Computed values

## Cu₃HgTe₂ (001) surface (C2/m)
r2SCAN+rVV10 results
vacuum work function: 5.03 eV

## MgHgO₂ (R3̄m)
DFT-HSE06 results
theoretical smallest direct band-gap energy E_g,dir: 3.76 eV
bandgap calculated with spin–orbit coupling (SOC): 3.18 eV
mass per unit volume: 7.95 g/cc
ΔE vs. competing phases: 16 meV atom⁻¹

## A15 Ti₃Ir (100) surface
r2SCAN+rVV10 results
vacuum work function: 3.93 eV

## Sc₂(CN₂)₃ (R3̄c)
DFT-r2SCAN results
ΔH_f: -0.86 eV atom⁻¹

## NbCoB₃ (Cmcm)
DFT-r2SCAN results
ΔH_f: -0.56 eV atom⁻¹

## ScHf₆N₈ (Fm3̄m)
revTPSS results
mass per unit volume: 11.32 g/cc
DOS at E_F: 0.12 per eV per atom

## HfZrO4 (P21/c)
DFT-HSE06 results
electronic dielectric constant: 4.21
lowest zone-center optical phonon frequency: 95 cm^-1
highest Γ-point phonon frequency including LO–TO splitting: 795 cm^-1

## Cu₂HgIn₂S₅ (C222₁)
DFT-r2SCAN results
compression modulus: 70 GPa

## HfTi3N (Pmn21)
DFT-r2SCAN results
compression modulus: 144 GPa

## Mg₂Ge₃O₈ (C2/m)
DFT-r2SCAN results
mass per unit volume: 4.88 g/cc
ΔE vs. competing phases: 37 meV atom⁻¹
cohesive energy (E_coh): 5.10 eV atom⁻¹

## LiYCu₂Sb₂ (P3̄m1)
r2SCAN+rVV10 results
shear modulus: 39 GPa
Young modulus: 100 GPa

## LaNi3B (Imma)
r2SCAN+rVV10 results
shear modulus: 52 GPa
Young modulus: 138 GPa

## Zn3Al2Se6 (C2)
r2SCAN+rVV10 results
shear modulus: 29 GPa
Young modulus: 73 GPa

## Tl₆TeO₆ (R3̄)
DFT-r2SCAN results
mass per unit volume: 9.50 g/cc
ΔE vs. competing phases: -40 meV atom⁻¹
cohesive energy (E_coh): 3.37 eV atom⁻¹

## DyCuIn (F4̄3m)
DFT-r2SCAN results
remark: 4f moments left out
magnetic moment: 0.00 Bohr magnetons per atom

## rock-salt TiC
DFT-r2SCAN results
compression modulus: 264 GPa
expt.: bulk modulus 242 GPa (NaCl structure, from elastic constants)

## CrSCl (Pmmn)
r2SCAN+rVV10 results
shear modulus: 29 GPa
Young modulus: 69 GPa

## CdSiN₂ (Pna2₁)
r2SCAN+rVV10 results
shear modulus: 96 GPa
Young modulus: 248 GPa

## HfAl2Ge (I4/mmm), (101) surface
r2SCAN+rVV10 results
E_surf: 1.56 J m⁻²

## CuV₂Te₄ (Pm)
r2SCAN+rVV10 results
mean atomic volume: 24.6 A^3/atom

## Nb4AlSb2 (I4/mcm)
DFT-r2SCAN results
mass per unit volume: 7.75 g/cc
ΔE vs. competing phases: -15 meV atom⁻¹
cohesive energy (E_coh): 5.32 eV atom⁻¹
DOS at E_F: 0.29 per eV per atom

## Ag₂CdSiSe₂S₂ (100) surface (C2)
r2SCAN+rVV10 results
ionization energy: 5.18 eV

## Tl₂Sn₂S₅ (C2/c)
DFT-HSE06 results
theoretical smallest direct band-gap energy E_g,dir: 2.19 eV
bandgap calculated with spin–orbit coupling (SOC): 2.10 eV
expt.: band gap 1.17 eV

## CaGeF₆ (R3̄)
an estimate of Ce³⁺'s light (r2SCAN+U ΔSCF and a learned potential's force constants) results
predicted Stokes shift ΔS of the Ce³⁺ activator: 0.15 eV
estimated PL linewidth of each Ce(III) doublet component at T = 300 K: 160 meV

## La₃IrGe₂ (101) surface (Pnma)
DFT-PBEsol results
E_surf: 0.75 J m⁻²

## UCo6Ge6 (P6/mmm)
DFT-r2SCAN results
mean atomic volume: 13.4 A^3/atom

## LuNi (Pnma)
r2SCAN+rVV10 results
magnetic moment: 0.00 Bohr magnetons per atom

## MgO (Fm-3m)
derived from HSE06, and from the study of self-trapping (r2SCAN, with the carrier's self-interaction removed), with any spin-orbit correction results
theoretical band gap (including any spin-orbit correction) minus the self-trapped hole level depth: 5.42 eV

## BaCuSi₂O₆ (I4/mmm)
DFT-r2SCAN results
magnetic moment: 0.00 Bohr magnetons per atom

## perovskite NdScO₃
DFT-r2SCAN results
compression modulus: 174 GPa

## monoclinic La₂NiMnO₆ (010) surface
DFT-r2SCAN results
E_surf: 1.43 J m⁻²

## Sc₂TiN₃ (011̄2) surface (P3̄m1)
r2SCAN+rVV10 results
E_surf: 1.65 J m⁻²